Within r²SCAN+rVV10, polar orthorhombic HfO₂ (space group 29) with cation-site Ca at 6.25% and compensating O vacancies on 3.12% of the O sublattice (Hf₃₀Ca₂O₆₂ SQS (one configuration), (001) film strained biaxially by +2%, collective polarization reversal, anions crossing the cation planes, Pbcm-mediated) (remark: this method missed its lab check; real films switch at far lower fields) is found to have an E_c (intrinsic, max. path slope, forward) of 18.1 MV/cm and a backward-switching intrinsic E_c, from the steepest gradient of the energy–polarization path of 18.2 MV/cm.
Within DFT (PBEsol), Ca,Ta-codoped polar orthorhombic HfO₂ (Pca2₁) with 6.25% Ca and 12.5% Ta on the cation sites (no applied stress, one quasirandom Hf₂₆Ta₄Ca₂O₆₄ supercell, single-domain homogeneous reversal by way of the T phase (P4_2/nmc)) (remark: the same calculation in r2SCAN+rVV10 missed its lab check; real films switch at far lower fields) is found to have an E_c (intrinsic, max. path slope, forward) of 12.9 MV/cm and a backward-switching intrinsic E_c, from the steepest gradient of the energy–polarization path of 16.7 MV/cm.
polar orthorhombic (Pca21) Hf0.5Zr0.5O2 with Ti on 12.5% of the cation sites ((001) film at -2% biaxial strain, one quasi-random Hf14Zr14Ti4O64 cell, uniform polarization reversal through the tetragonal structure) was studied in DFT (PBEsol) (remark: the same calculation in r2SCAN+rVV10 missed its lab check; real films switch at far lower fields), where its E_c (intrinsic, max. path slope, forward) equals 16.1 MV/cm and its backward-switching intrinsic E_c, from the steepest gradient of the energy–polarization path equals 15.5 MV/cm.
Zn/Zr co-substituted wurtzite AlN with cation-site fractions of 8.33% Zn and 8.33% Zr ((0001)-oriented film at +1% epitaxial strain, biaxial, one Al₄₀Zn₄Zr₄N₄₈ special quasirandom structure, uniform switching through the hexagonal layered (h-BN-type) phase) was studied in r²SCAN+rVV10 (remark: this method missed its lab check; real films switch at far lower fields), where its E_c (intrinsic, max. path slope, forward) equals 26.8 MV/cm and its backward-switching intrinsic E_c, from the steepest gradient of the energy–polarization path equals 27.0 MV/cm.